the gas-phase protolysis SiCl(CH3)3 + CH3SH → Si(CH3)3(SCH3) + HCl by ωB97X-D3(BJ) => newly formed Si–S bond distance in product 1 2.14 Å, Mayer bond order of the first product's new silicon–sulfur bond 1.10, q_Hirshfeld(Si) in product 1 0.35 e, newly formed H–Cl bond distance in product 2 1.28 Å, Mayer bond index for the H-Cl bond formed in the second product 0.99